Computed values

gaseous VBr3⁻ (quartet, anion of: vanadium tribromide) was studied in ωB97X-D3(BJ), where its ZPVE equals 0.061 eV.

H₂* -> 2 H* on Si-terminated CoSi₂(111) was studied in r2SCAN+rVV10//rev-vdW-DF2 (remark: not checked against measurements), where its reaction energy relative to isolated adsorbed species, without coadsorbate interactions equals -0.96 eV.

Within a collision-limit estimate on ωB97M(2)//PBE0-D3(BJ), the gas-phase reaction MoF5(SH) → MoF5 + SH (remark: not checked against measurements) is found to have a log10 of the upper-bound first-order rate constant (s⁻¹) in the high-pressure limit at 200 °C of 4.0, a log10 of the upper-bound first-order rate constant (s⁻¹) in the high-pressure limit at 300 °C of 6.5 and a log10 of the upper-bound first-order rate constant (s⁻¹) in the high-pressure limit at 400 °C of 8.2.

Within scalar-relativistic r2SCAN, the C + Ru system (two neutral atoms in free space) (lowest-lying state found, central collision (b = 0), energy in the centre-of-mass frame) (remark: not checked against measurements) is found to have a minimum approach distance at an energy of 1000 eV of 0.4029 Å and a minimum approach distance at an energy of 3000 eV of 0.2598 Å.